tetragonal (P42/nmc) HfO2 with In on 6.25% of the cation sites and compensating vacancies on 1.56% of the O sites, clamped to the polar phase's (111) plane at +2% biaxial strain, in its own lowest orientation, one quasi-random Hf30In2O63 cell by r2SCAN+rVV10 (remark: the tetragonal cell is distorted, and is tetragonal only on average) -> mean bond distance of Hf to its bonded neighbours 2.132 Å